First-principles data

Q: What does RPBE on r2SCAN geometries give for vacancy-mediated Mg diffusion in molybdenum disilicide (I4/mmm) (Si-site substitutional–vacancy pair, vacancy also on the Si site) (remark: not checked against measurements; may not be converged with the cell's size)?
A: The solute-vacancy binding energy (positive if they attract) is -0.14 eV.

Task: estimate the hybrid DFT (HSE06) result for the point defect Sn_S in ordered GeSe0.75S0.25 (P-1) (chemically ordered alloy).
Answer: distance from the Sn atom to its nearest neighbour, Ge (charge -1) 2.69 Å, displacement of the Sn atom from the lattice site (charge -1) 0.21 Å, distance from the Sn atom to its nearest neighbour, Ge (charge -2) 2.67 Å and displacement of the Sn atom from the lattice site (charge -2) 0.15 Å

Task: estimate the DFT (r2SCAN) result for interstitially incorporated In in amorphous Ta40W35Si25 (initially placed in the largest voids and relaxed, averaged over sites) (remark: a learned potential made the glass).
Answer: Bader charge of In (at rest) -0.27 e, Bader volume of In (at rest) 17.9 Å³, magnetic moment of In (at rest) 0 μB and distance from In to its nearest atom (at rest) 2.55 Å

Task: estimate the rev-vdW-DF2 result for the conversion of surface-bound NH3 to surface-bound NH2 and one H adatom on Rh(211) with acac preadsorbed at an areal density of 1.7 nm⁻² (1.78 nm² cell, acac: acetylacetonate) (remark: this method missed its lab check on clean surfaces' barriers).
Answer: activation barrier from the adsorbed reactant 1.11 eV and reverse activation barrier from the separately adsorbed products 1.24 eV

Q: What does optB88-vdW//rev-vdW-DF2 give for CH3OH(ads) → CH2OH(ads) + H(ads) on Ru(0001) with 2.9 nm⁻² of preadsorbed trimethylenemethane (1.02 nm² cell, tmm: trimethylenemethane) (remark: not checked against measurements)?
A: The reaction energy (each species adsorbed separately) is 0.39 eV.

Task: estimate the DFT (r2SCAN) result for a Zn atom (neighbours O at 1.92, 2.00 and 2.01 Å; nearest metal Ga at 2.89 Å; 1.97 Å from the defect) at an O vacancy holding one H (charge 0; as H on metal; the missing O was bonded to 1 Ga and 2 Zn; nearest metals Zn at 1.8 Å, Ga at 1.9 Å, Zn at 2.0 Å, Zn at 2.7 Å and Zn at 3.3 Å) in InGaZnO4 in the amorphous phase (remark: a learned potential made the glass; it may ionize in a larger cell; this form is never the stable one in HSE06).
Answer: net s spin on the atom (in its PAW sphere) 0.015 electrons, net p spin on the atom (in its PAW sphere) 0.024 electrons and net d spin on the atom (in its PAW sphere) 0.014 electrons

Q: What does DFT (r2SCAN) give for an O atom (bonded to 4 Zn; 3.04 Å from the defect) at interstitial H (charge -1; as H on metal; nearest metals Zn at 1.7 Å, Zn at 1.7 Å, Zn at 2.2 Å, Zn at 2.8 Å and Zn at 3.4 Å) in amorphous gallium zinc oxide with an atomic Ga:Zn ratio of 1:5 (remark: such values missed their lab check; a learned potential made the glass; usually not the lowest form at this charge)?
A: The quadrupole coupling C_Q of ¹⁷O is 2.13 MHz and the field-gradient asymmetry η is 0.88.

Q: What does LC-ωPBE-D3(BJ)/SMD//B3LYP-D4 give for the Al-O bond-breaking step in wet etching of Al2O3 (modeled by the Al(OH)F(H2O)-OAl(OH)2(H2O) cluster) by liquid water (pure-water hydrolysis, 3 explicit water molecules added) (remark: this method missed its lab check; includes the metal's uptake of water; the metal may hold too few waters; forms with a further bridge, which can be much lower, were left out)?
A: The Gibbs energy of the reactant complex relative to the separated reactants (25 °C) is -21.9 kJ/mol and the Gibbs energy of the product complex relative to the separated reactants (25 °C) is -9.0 kJ/mol.

Task: estimate the hybrid DFT (HSE06) result for the (Ti_Zr + N_O) complex in monoclinic zirconia (P2_1/c) (charge 0, spin 1/2, on the O site with 3 Zr at a mean 2.09 Å, about C1 symmetry, nucleus: Zr with 6 O at 2.05 to 2.25 Å and 1 N at 2.18 Å, 2.18 Å from the atom with the most spin) (remark: not checked against measurements; this charge is never the stable one).
Answer: quadrupole coupling eQVzz/h of ⁹¹Zr -26.6 MHz and field-gradient asymmetry η 0.36

Q: What does hybrid DFT (HSE06) give for Li on Ga's site next to Zn on Ga's site in β-Ga2O3 (C2/m) (in its lowest form at each charge) (remark: the supercell may bias an open shell's anisotropy; not checked against measurements)?
A: The slope of the formation energy with tensile biaxial strain in the (001) plane (charge 0) is -249 meV/% and the slope of the formation energy with tensile strain under uniaxial stress along [100] (charge 0) is -158 meV/%.

Q: What does RPBE//r2SCAN+rVV10 give for the reaction HfI3* + F* + SiI4(g) → HfI4* + SiFI3(g) at a top Hf atom (originally bonded to 6 F) on amorphous HfOF2 (1.39 nm² cell) (remark: not checked against measurements; a state may be metastable; one site of one small amorphous model)?
A: The reaction energy of the ligand's uptake is 0.79 eV.

Task: estimate the DFT (LDA) result for monoclinic (P21/c) Hf0.5Zr0.5O2 (clamped to the polar phase's (011) plane at +1% biaxial strain, in its own lowest orientation, one quasi-random Hf16Zr16O64 cell) (remark: not checked against measurements).
Answer: energy relative to the polar Pca21 film 75.7 meV per formula unit

Task: estimate the hybrid DFT (HSE06) result for Cr substitution at Mo paired with a neighbouring H adatom, free-standing 2D 2H-MoTe2 (remark: the same atoms are lower as another defect; not checked against measurements).
Answer: binding energy (positive if they attract) (between neutral defects) 0.80 eV

Task: estimate the DFT (r2SCAN) result for an O atom (bonded to 2 Ga and 1 Zn; 2.83 Å from the defect) at interstitial H (charge -1; as H on metal; nearest metals Ga at 1.6 Å, Ga at 2.7 Å, Zn at 2.8 Å, Zn at 3.0 Å and Ga at 3.0 Å) in amorphous gallium zinc oxide with an atomic Ga:Zn ratio of 2:1 (remark: not checked against measurements; a learned potential made the glass; usually not the lowest form at this charge; includes a lasting rearrangement of the glass; without the cell's charged background, about 0.2 eV higher per unit of positive charge; with the core hole its sign may differ).
Answer: initial-state O 1s binding-energy shift (relative to its element's mean in the defect-free film) -0.32 eV and initial-state O 1s binding-energy shift (relative to the same atom without the defect) -0.09 eV

Task: estimate the ωB97M-V/SMD//B3LYP-D4 result for Ge-H bond breaking of GeH2(GeH3)-H, modeling germanium, by water with the help of H3PO4 in aqueous medium (direct mechanism with no adduct intermediate, 3 additional explicit waters, etchant concentration 1 mol/L) (remark: this method missed its lab check; ωB97M-V's barriers for Ge and SiGe are far above those from measured etch rates).
Answer: gas-phase electronic part of the Gibbs energy barrier at 25 °C 113.2 kJ/mol, continuum solvation part of the Gibbs energy barrier at 25 °C -5.5 kJ/mol, zero-point part of the Gibbs energy barrier at 25 °C -2.6 kJ/mol, thermal enthalpy part of the Gibbs energy barrier at 25 °C 0.8 kJ/mol and entropic (-TΔS) part of the Gibbs energy barrier at 25 °C 49.6 kJ/mol

Task: estimate the PBE0-D3(BJ)/SMD//B3LYP-D4 with 12 explicit outer waters result for the aqueous equilibrium [Cd(C4H4O6)(H2O)5] ⇌ [Cd(C4H4O6)(OH)(H2O)2]⁻ + 2 H2O + H⁺ (ligand, in any protonation state: L-tartrate) (remark: the same calculation in ωB97M-V/SMD missed its lab check; the method's mean absolute error on like measurements is 2.2 log units).
Answer: pKa at 25 °C 5.8